Simulation summary

According to rVV10, SnGe3Se3Te (Pm) has a bulk elastic modulus of 26 GPa.

According to GGA-PBEsol, tetragonal La2W4SiGe3C2 (I4mm) has a bulk elastic modulus of 183 GPa.

At the GGA-PBEsol level, orthorhombic Cd2Hg2STe3 (Pmm2) shows a bulk elastic modulus of 45 GPa.

According to SevenNet-0+D3(BJ) (machine-learned potential), monoclinic BaHfAs2O8 (C2/m) has a bulk elastic modulus of 47 GPa.

At the r²SCAN level, cubic CaSn3Se4 (Pm-3m) shows a bulk elastic modulus of 54 GPa.

At the HSE level, rhombohedral Pd5Pb (R32) shows a bulk elastic modulus of 152 GPa.

At the SevenNet-0 (machine-learned potential) level, Hf2ZrNi (P4/mmm) shows a bulk elastic modulus of 103 GPa.

According to r²SCAN, cubic CmPd2 (Fd-3m) (remark: not the ground state) has a bulk elastic modulus of 128 GPa.